DFT results

orthorhombic HfTiC (space group Cmmm), (100)-oriented surface, 14.1 Å film; PBE; DOS within ~0.2 eV of EF: 0.712 states/eV per atom